At the r2SCAN meta-GGA level, NiPd₁₁Tl₄H₃ (Pmmm) shows a density of 12.73 g/cm³, an energy above competing phases of 42 meV/atom and a states at Fermi level of 0.22 per eV per atom.